Computed values

Compound & Space group & Case & Method & Remark & Result \\
\hline
monoclinic ZrO2 & - & Hf–Si defect pair (Hf_Zr–Si_Zr), charge 0, atom: O with 1 Si at 1.64 Å, 1 Zr at 2.19 Å and 1 Hf at 2.21 Å, 1.6 Å from the defect & r²SCAN ΔSCF & such values missed their lab check & O 1s BE shift referenced to the same crystallographic site in the pristine host 1.11 eV; O 1s core-level binding energy shift relative to the average over O sites in the perfect crystal 0.89 eV; initial-state contribution to the O 1s core-level shift relative to the same site in the perfect crystal 0.52 eV; final-state term of the O 1s CLS (referenced to the equivalent site in the defect-free bulk) 0.59 eV \\
non-crystalline In-Ga oxide of metal composition In:Ga = 3:1 & - & O atom (neighbours Ga at 1.93 Å (which has 4 O), In at 2.14 Å (4 O), Ga at 2.22 Å (5 O), In at 2.24 Å (5 O)), defect-free, melt-quenched sample 7 & HSE06 ΔSCF on r²SCAN geometries & not checked against measurements; a learned potential made the glass & O 1s BE shift vs. mean O BE of the defect-free film 0.52 eV \\
hydroxyl-terminated wurtzite ZnO(0001) with bridging OH at a surface density of 5.6 nm⁻² & - & O atom (in OH; bonded to H, and to 3 Zn of the surface) of reacted HCOOH (split into OH (on Zn) and CHO (on O and Zn)), coverage = 0.92/nm2 & r²SCAN ΔSCF on r²SCAN+rVV10 geometries & not checked against measurements; the slab has an unscreened polarization field; other products may be lower & O 1s CLS vs. gaseous HCOOH (O site bonded to H and C) -6.25 eV; initial-state contribution to the O 1s XPS shift relative to O bonded to H and C in the isolated HCOOH molecule -3.64 eV; final-state (screening) part of the O 1s shift relative to O bonded to H and C in gaseous HCOOH -2.61 eV \\
a-HfO2 on monolayer WS2 & - & O atom (bonded to 3 Hf at 1.97 to 2.20 Å; 2.1 Å from the defect's centre; 3.3 Å into the amorphous HfO2 from the interface) at an O vacancy (charge 0; 4.2 Å into the amorphous HfO2 from the interface) in a stack & HSE06 ΔSCF on HSE06+D3(BJ) geometries & atoms' shifts narrowly missed their lab check; one small model of the interface & O 1s core-level shift relative to the same atom in the defect-free structure 0.38 eV \\
bixbyite Y2O3 & - & substitutional Sc impurity at the Y site, charge 0, on the Y site with 6 O at 2.28 Å, atom: O with 1 Sc at 2.18 Å and 3 Y at 2.26 to 2.33 Å, 2.2 Å from the defect & r²SCAN ΔSCF & such values missed their lab check & O 1s core-level binding energy shift from the defect-free crystal -0.06 eV; initial-state term of ΔEB(O 1s) (defective minus perfect crystal) -0.01 eV; ΔEB(O 1s) due to final-state effects (vs. the pristine host) -0.05 eV \\
Si4O5N2 on Si(001) & - & O atom (bonded to 2 Si at 1.62 to 1.65 Å with an angle of 168°; 4.4 Å from the defect's centre; 0.5 Å into the amorphous Si4O5N2 from the interface) at an O vacancy with added H (charge 0; spin moment 1 μB; 0.3 Å into the amorphous Si4O5N2 from the interface) in a stack & HSE06 ΔSCF & atoms' shifts narrowly missed their lab check; one small model of the interface; the mean of any spin-split line & O 1s core-level shift relative to the same atom in the defect-free structure -0.03 eV \\
amorphous Ga-Zn oxide (Ga:Zn = 5:1) & - & hydroxyl's O at interstitial H (charge +1) & HSE06 ΔSCF on r²SCAN geometries & a learned potential made the glass; without the cell's charged background, about 0.2 eV higher per unit of positive charge; some sites include a lasting rearrangement of the glass & mean O 1s binding energy of 33 sites minus that of all O atoms in the defect-free film 1.44 eV; XPS binding-energy shift of O 1s from the oxygen average in the defect-free film (lowest value among 33 sites) 0.62 eV; XPS binding-energy shift of O 1s from the oxygen average in the defect-free film (highest value among 33 sites) 2.47 eV; O 1s ⟨ΔEb⟩ over the 24 sites with bonds to 2 Ga (zero at the mean O binding energy of the film without defects) 1.50 eV; chemical shift of the O 1s binding energy with respect to its average in the defect-free film, averaged over the 3 O atoms bound to 2 Ga and 1 Zn 1.31 eV; chemical shift of the O 1s binding energy with respect to its average in the defect-free film, averaged over the 4 O atoms bound to 1 Ga and 1 Zn 1.18 eV \\
amorphous In-Ga-Zn-O (In:Ga:Zn = 2:3:1) & - & O atom (neighbours Ga at 1.84 Å (which has 4 O), Ga at 2.06 Å (5 O), In at 2.08 Å (4 O)), defect-free, melt-quenched sample 7 & HSE06 ΔSCF on r²SCAN geometries & not checked against measurements; a learned potential made the glass & O 1s BE shift vs. mean O BE of the defect-free film -0.08 eV \\
monoclinic HfO2 & - & In–Nb defect pair (In_Hf–Nb_Hf), charge 0, atom: O with 1 Nb at 1.88 Å, 1 Hf at 2.13 Å and 1 In at 2.31 Å, 1.9 Å from the defect & PBEsol ΔSCF on r²SCAN geometries & such values missed their lab check & O 1s BE shift referenced to the same crystallographic site in the pristine host 0.23 eV; O 1s core-level binding energy shift relative to the average over O sites in the perfect crystal -0.01 eV \\
c-In2O3 & - & Mg–Sn defect pair (Mg_In–Sn_In), charge 0, on the In site with 6 O at 2.13 to 2.23 Å and the In site with 6 O at 2.18 Å, atom: O with 1 Sn at 2.07 Å, 2 In at 2.15 to 2.23 Å and 1 Mg at 2.30 Å, 2.1 Å from the defect & PBEsol ΔSCF on r²SCAN geometries & such values missed their lab check & O 1s core-level binding energy shift from the defect-free crystal 0.02 eV \\
alpha-Al2O3 & - & La–vacancy defect pair (La_Al–v_O), charge +2, atom: O with 4 Al at 1.85 to 2.16 Å and 1 La at 2.80 Å, 2.6 Å from the defect & PBEsol ΔSCF on r²SCAN geometries & such values missed their lab check & O 1s core-level binding energy shift from the defect-free crystal 0.63 eV \\
amorphous In-Ga-Zn-O (In:Ga:Zn = 1:4:1) & - & O atom (neighbours Ga at 1.95 Å (which has 5 O), Ga at 2.10 Å (5 O), In at 2.14 Å (5 O), In at 2.17 Å (6 O); 2.45 Å from the defect) at an O vacancy (charge 0; the missing O was bonded to 1 In, 2 Ga and 1 Zn; nearest metals Ga at 1.5 Å, Zn at 1.7 Å, Ga at 2.3 Å, In at 2.3 Å and Ga at 3.5 Å) & LAK ΔSCF on r²SCAN geometries & not checked against measurements; a learned potential made the glass & O 1s BE shift vs. mean O BE of the defect-free film 0.24 eV \\
amorphous Ga-Zn oxide (Ga:Zn = 1:1) & - & O atom (neighbours Ga at 1.83 Å (which has 4 O), Ga at 1.84 Å (4 O), Zn at 1.97 Å (3 O); 3.55 Å from the defect) at an O vacancy with one H 2.8 Å away (charge -1; as H on metal; the missing O was bonded to 2 Ga and 1 Zn; the metals nearest to the vacant site are Ga at 1.5 Å, Zn at 1.9 Å, Ga at 2.1 Å, Zn at 3.3 Å and Ga at 3.4 Å) & r²SCAN ΔSCF & not checked against measurements; a learned potential made the glass; metals trap two of the electrons; without the cell's charged background, about 0.2 eV higher per unit of positive charge & O 1s BE shift vs. mean O BE of the defect-free film 0.00 eV \\
α-quartz SiO2 & P3_221 & Al–Na defect pair (Al_Si–Na_i), charge 0, atom: O with 1 Si at 1.59 Å, 1 Al at 1.76 Å and 1 Na at 2.16 Å, 1.8 Å from the defect & PBEsol ΔSCF on r²SCAN geometries & such values missed their lab check & O 1s core-level binding energy shift from the defect-free crystal -0.90 eV \\
SiO2-on-silicon system with (001) substrate orientation & - & O atom (bonded to 2 Si at 1.61 to 1.62 Å with an angle of 136°; 3.6 Å from the defect's centre; 0.3 Å into the Si from the interface) at B on Si's site with added H (charge 0; 3.5 Å into the Si from the interface) in a stack & r²SCAN ΔSCF on HSE06 geometries & atoms' shifts narrowly missed their lab check; one small model of the interface & O 1s core-level shift relative to the same atom in the defect-free structure 0.09 eV \\
HfO2 on In2O3 (both amorphous) & - & O atom (bonded to 1 H at 0.97 Å and 2 In at 2.11 to 2.20 Å; bonded to the added H; 3.0 Å into the amorphous In2O3 from the interface) at an In vacancy with added 3 H (charge 0; 3.4 Å into the amorphous In2O3 from the interface) in a stack & r²SCAN ΔSCF on HSE06 geometries & atoms' shifts narrowly missed their lab check; one small model of the interface; includes a wider rearrangement of the stack & O 1s core-level shift relative to the same atom in the defect-free structure 1.96 eV \\